Calculated properties

La3Y2LuSb3Bi3 (space group Cm) was studied in DFT-PBEsol, where its lowest optical-branch frequency at the BZ center (negative for an imaginary mode) equals 55.04 cm-1.
the Mn-Ni-Ga compound MnNiGa (space group P63/mmc, #194) was studied in PET-OMat-S (machine-learned potential), where its lowest optical-branch frequency at the BZ center (negative for an imaginary mode) equals 59.18 cm-1.
Within EAM (force field), the Pd-Ni compound Pd7Ni (space group Fm-3m, #225) is found to have a lowest optical-branch frequency at the BZ center (negative for an imaginary mode) of 75.77 cm-1.
Within MACE-MPA-0 (machine-learned potential), Ga3BP3Sb (space group Amm2, #38) is found to have a lowest optical-branch frequency at the BZ center (negative for an imaginary mode) of 41.15 cm-1.